surface reaction Al(CH$_3$)$_3$Cl* → Al(CH$_3$)$_2$Cl* + CH$_3$* on θ-phase CuAl$_2$(101) (Al/Cu termination) / harmonic transition-state theory on r2SCAN+rVV10//rev-vdW-DF2 (remark: the same calculation in rev-vdW-DF2 missed its lab check on barriers) / log10 of the rate constant of the forward reaction in s⁻¹ at 200 °C: 10.7 / log10 of the rate constant of the forward reaction in s⁻¹ at 300 °C: 11.1 / log10 of the rate constant of the forward reaction in s⁻¹ at 400 °C: 11.3 / base-10 logarithm of the per-site reverse rate constant in s⁻¹ at 300 °C and unit coverages: 2.7
the reaction CH3NHCH* → CH3NHC* + H* on Co/Si-terminated CoSi2(110) / harmonic transition-state theory on optB88-vdW//rev-vdW-DF2 (remark: the same calculation in rev-vdW-DF2 missed its lab check on barriers) / log10 of the rate constant of the forward reaction in s⁻¹ at 200 °C: 5.3 / log10 of the rate constant of the forward reaction in s⁻¹ at 300 °C: 6.8 / log10 of the rate constant of the forward reaction in s⁻¹ at 400 °C: 7.9 / base-10 logarithm of the per-site reverse rate constant in s⁻¹ at 300 °C and unit coverages: 9.0
IrCl(CO)$_3$* dissociation into IrCl(CO)$_2$* and CO* on Ir(111) with 5.8 preadsorbed NH per nm², 1.03 nm² cell / harmonic transition-state theory on optB88-vdW//rev-vdW-DF2 (remark: the same calculation in rev-vdW-DF2 missed its lab check on clean surfaces' barriers; a bond is so stretched that an adsorbate may be little more than its pieces; the layer rearranges into a higher form than its reference, and a lower one may exist; may be too fast, as any rise to the separated fragments isn't counted) / log10 of the rate constant of the forward reaction in s⁻¹ at 200 °C: 8.3 / log10 of the rate constant of the forward reaction in s⁻¹ at 300 °C: 9.0 / log10 of the rate constant of the forward reaction in s⁻¹ at 400 °C: 9.4
loss of one O atom from adsorbed MoO$_2$F$_2$ to the Mo(110) surface, leaving MoOF$_2$* and O*, at a CH$_3$ precoverage of 7.1 per nm², 1.12 nm² cell / harmonic transition-state theory on rev-vdW-DF2 (remark: this method missed its lab check on clean surfaces' barriers; may be too fast, as any rise to the separated fragments isn't counted) / log10 of the rate constant of the forward reaction in s⁻¹ at 200 °C: 4.4 / log10 of the rate constant of the forward reaction in s⁻¹ at 300 °C: 5.9 / log10 of the rate constant of the forward reaction in s⁻¹ at 400 °C: 7.0 / log₁₀ of the reaction probability per gas-surface collision at 300 °C, without blocking by the layer: 0.0